Simulation summary

compound & space group & system & functional & result \\
\hline
trigonal ordered W$_{0.375}$Mo$_{0.625}$N & P$\bar{3}$m1 & - & PET-OMAD-S (machine-learned potential) & elastic constant C44 221.9 GPa; Poisson's ratio (Hill average) 0.268; longitudinal speed of sound in a polycrystal 7.166 km/s; transverse speed of sound in a polycrystal 4.035 km/s; elastic Debye temperature 622.4 K \\
Y$_{2}$CdS$_{4}$ thiospinel & - & +3% biaxial strain in the (001) plane & DFT (r2SCAN) & static dielectric constant 13.8 \\
tetragonal ordered Hg$_{0.2}$Zn$_{0.8}$S & I$\bar{4}$m2 & - & DFT (LDA) & elastic constant C13 69.88 GPa; elastic constant C33 110.8 GPa; elastic constant C44 42.92 GPa; Poisson's ratio (Hill average) 0.331; longitudinal speed of sound in a polycrystal 4.872 km/s; transverse speed of sound in a polycrystal 2.450 km/s \\
orthorhombic silica & Cmce & +1.5% uniaxial strain along [010], other dimensions held & DFT-PBEsol & energy relative to the unstrained cell 0.731 meV/atom; uniaxial stress, positive in tension 1.003 GPa \\